Simulation summary

With rev-vdW-DF2, we obtain for K₂MgPdF₆ (C2/m, No. 12) a heat of formation of -2.66 eV atom⁻¹.

Calculations on Pd₂Hg (Immm, No. 71) with r2SCAN+rVV10 yield a heat of formation of -0.21 eV atom⁻¹.

With r2SCAN, we obtain for SrAuSi3 (P4/nmm) a heat of formation of -0.34 eV atom⁻¹.

With r2SCAN, we obtain for NaNiSe (P4/nmm, No. 129) (without spin polarization) a heat of formation of -0.56 eV atom⁻¹.

With r2SCAN+rVV10, we obtain for GePS (C2) a heat of formation of -0.22 eV atom⁻¹.

Calculations on ZrSnF₆ (R-3, No. 148) with r2SCAN yield a heat of formation of -3.35 eV atom⁻¹.

With r2SCAN, we obtain for Li₂Sr₃SnSb₄ (I-42d, No. 122) a heat of formation of -0.78 eV atom⁻¹.

Calculations on Ca₂IrH₆ (P-3m1, No. 164) with r2SCAN yield a heat of formation of -0.58 eV atom⁻¹.

Calculations on RbIn₄ (I4/mmm, No. 139) with r2SCAN yield a heat of formation of -0.24 eV atom⁻¹.

Calculations on BaHoNi₂O₆ (P4/mmm, No. 123) with r2SCAN yield a heat of formation of -2.09 eV atom⁻¹.

With PBEsol, we obtain for NaSrPt (Pnma, No. 62) a heat of formation of -0.39 eV atom⁻¹.

Calculations on NaThH₄ (P4/mmm, No. 123) with r2SCAN yield a heat of formation of -0.39 eV atom⁻¹.

With r2SCAN+D4, we obtain for Y2ONCl (I-4m2) a heat of formation of -2.63 eV atom⁻¹.

Calculations on Lu2O2S (P-3m1) with r2SCAN yield a heat of formation of -3.46 eV atom⁻¹.

Calculations on ordered Ba₀.₅Sr₀.₅O (R-3m, No. 166) with HSE06+D3 yield a heat of formation of -2.83 eV atom⁻¹.

With r2SCAN, we obtain for RbAgF₂ (Pmmn, No. 59) a heat of formation of -1.97 eV atom⁻¹.